First-principles data

With ωB97M-V//r²SCAN+rVV10, we obtain for a neutral In atom on Al's site in clean AlAs(110) surface (slab model with a 1.36 nm² lateral cell) (remark: r2SCAN+rVV10 missed its lab check) an E_seg (layer 6 → top layer), negative if favorable of -0.31 eV, a ΔE_seg(L6→L2), negative for favourable segregation of -0.03 eV, an E_seg (layer 6 → layer 3), negative if favorable of -0.03 eV and a segregation energy from the sixth to the fourth atomic layer, negative if favourable of 0.00 eV.

Calculations on a bilayer of MoSiGeN4 (N-Ge-N-Mo-N-Si-N from the bottom) on WSi2N4 midway between AbBcBbA BcCaCcB and AbBcBbA CaAbAaC stacking (sites lettered from the bottom, anions in capitals, strained to a common lattice) with HSE06-D3(BJ) on r²SCAN+rVV10 geometries (remark: not checked against measurements) yield an out-of-plane potential difference (top minus bottom, in vacuum) of 596.4 mV.

Calculations on a lone Au adatom at a square-microfaceted A step on Ti(0001) with transition-state theory on PBEsol (remark: the same calculation in r2SCAN+rVV10 missed its lab check on barriers; only a scale, as the barrier is under 3 kT) yield a per-path rate constant for adatom hopping on the terrace at 400 °C of 1.4e+11 s⁻¹.

With r²SCAN on r²SCAN+rVV10 geometries, we obtain for the adsorbed product of the step O-H* + ZrCp(NMe2)3 → O-Zr(C5H5)(NMe2)2* + HNMe2 on hydroxylated monoclinic ZrO2(001), with 7.5 bridging OH per nm² (coverage 0.93 per nm²) (remark: the product may have lower forms) a vacuum level with the adsorbate relative to that of the adsorbate-free surface of -0.46 eV.

With r²SCAN + T-matrix and Boltzmann transport, we obtain for N at an interstitial site (Nᵢ) in sapphire (Al₂O₃) (q = +3, w/o free-carrier scattering, directional avg.) (remark: this method missed its lab check on dopants that give free carriers; the defect's scattering is probably a little low) a n_defect for a 10% reduction in κL at room temperature of 2.3e+19 cm^-3 and a n_defect for a 50% reduction in κL at room temperature of 3.8e+20 cm^-3.

Calculations on an O atom (bonded to 1 In and 2 Ga; 3.31 Å from the defect) at an O vacancy with two H 3.9 and 4.1 Å away (charge 0; as two H on metals; the missing O was bonded to 3 Ga; the metals nearest to the vacant site are Ga at 2.1 Å, Ga at 2.1 Å, Ga at 2.8 Å, Ga at 2.9 Å and Ga at 2.9 Å) in amorphous indium gallium oxide with an atomic In:Ga ratio of 1:5 with r²SCAN (remark: not checked against measurements; a learned potential made the glass; includes a lasting rearrangement of the glass; with the core hole its sign may differ) yield an initial-state O 1s core-level binding energy shift relative to the O average in the defect-free film of -0.34 eV and an initial-state ΔBE(O 1s) vs. the same atom without the defect of -0.38 eV.

Calculations on F at an interstitial site paired with a vanadium substitutional on Si in 4H-SiC (P6₃mc, no. 186) (4H polytype, charge 0, on the Si site with 4 C at 1.89 to 1.90 Å, atom: F with 2 Si at 1.88 Å, 1 V at 1.90 Å and 6 C at 2.26 to 2.31 Å, part of the defect) with r²SCAN yield a ground-state Bader charge of F of -0.89 e.

Calculations on the reaction Rh(Me-amd)(CO)* → Rh(Me-amd)* + CO* on Si-terminated MnP-type RhSi(011) (axes b < a < c) precovered with 15.2 Si per nm² (1.58 nm² cell, Me-amd: N,N'-dimethylacetamidinate) with rev-vdW-DF2 (remark: this method missed its lab check on clean surfaces' barriers; the barrier may be far too high, as the path may not begin at the reactant's lowest pose; the surface itself rearranges) yield a ΔETS relative to the clean surface (gas-phase reference for both) of -1.01 eV.

With RPBE, we obtain for Ni at the coincidence interface of Mo(110) with Ru(0001) (one solute atom per 1.05 nm², matched at 15:16 surface cells, rotated by 24.7°, Ru strained by 3% and 0.9%) (remark: not checked against measurements; an idealized interface, with no sites tried inside the Ru) a segregation energy at the most stable site, relative to a substitutional site in bulk Mo (negative = favorable segregation) of -0.71 eV.

With rev-vdW-DF2, we obtain for the reaction H₂* + Cl* -> HCl* + H* on cobalt/silicon-terminated CoSi(100) precovered with 8.5 Cl/nm² (slab area 1.17 × 10⁻¹⁴ cm² per cell) (remark: this method missed its lab check on clean surfaces' barriers; the surface itself rearranges; the layer rearranges into a higher form than its reference, and a lower one may exist; the barrier may be too high, as the path starts above the reactants' lowest state) an activation energy relative to the separately adsorbed reactants of 0.80 eV.

With r²SCAN on r²SCAN+rVV10 geometries, we obtain for one N2 molecule in Y₂O₃ glass (lowest-energy site in one cell, centered 1.99 Å from the nearest atom of the pristine glass, shortest contact N–Y 2.56 Å) (remark: not checked against measurements; a learned potential made the glass; bonds of the glass change) a dissolution energy (referenced to the free gas, negative if favorable) of 0.42 eV.

Calculations on the S-Mn pair (S_{N}–Mn_{Ga}) in wurtzite GaN (P6₃mc, no. 186) (charge 0, spin 5/2, about Cs symmetry, nucleus: Ga with 3 N at 1.91 to 1.92 Å and 1 S at 2.23 Å, 3.72 Å from the atom with the most spin, mean of 2 alike) with r²SCAN on HSE06 geometries (remark: the isotropic part lacks core polarization; in a test radical the isotropic part was over 25% off the all-electron value) yield an isotropic hf interaction constant a of ⁶⁹Ga of 4.58 MHz and a Ga-69 dipolar hyperfine constant A_dip (A∥ = A_iso + 2A_dip) of 0.51 MHz.

With HSE06, we obtain for a Sr substitutional on Ge (Sr_{Ge}) in Ge₄Se₃S (P-1, no. 2) (ordered alloy, 2i site coordinated by 1 S and 2 Se, mean distance 2.53 Å) a Sr–S nearest-neighbour bond length for charge 0 of 2.97 Å and a Δr(Sr) from the lattice site, q = 0 of 0.54 Å.

With r²SCAN, we obtain for an O atom (bonded to 2 In and 2 Ga; 3.00 Å from the defect) at an O vacancy (charge 0; the missing O was bonded to 3 In and 1 Ga; nearest metals In at 1.5 Å, Ga at 1.8 Å, In at 2.3 Å, In at 2.4 Å and Zn at 3.0 Å) in a-InGaZnO (In:Ga:Zn = 3:1:2) (remark: not checked against measurements; a learned potential made the glass; it may ionize in a larger cell; with the core hole its sign may differ) an initial-state O 1s core-level binding energy shift relative to the O average in the defect-free film of 0.17 eV and an initial-state ΔBE(O 1s) vs. the same atom without the defect of 0.07 eV.

With r²SCAN on r²SCAN+rVV10 geometries, we obtain for a C atom (in a molecule with no bond to the surface; bonded to 3 H and O; 7.3 Å above the adsorbate-free surface's top heavy atom) of intact adsorbed Hf(OMe)4 on Ru(0001) with 1 ML of H in fcc sites (surface coverage 0.99 nm⁻²) a Bader charge on C in the ground state of 0.63 e.

With r²SCAN, we obtain for an extra Rh atom in amorphous GeSe (charge +1, mean over cells) (remark: not checked against measurements; a learned potential made the glass; a saddle is unconfirmed) a barrier to diffuse 10 Å from its lowest-energy site of 2.27 eV.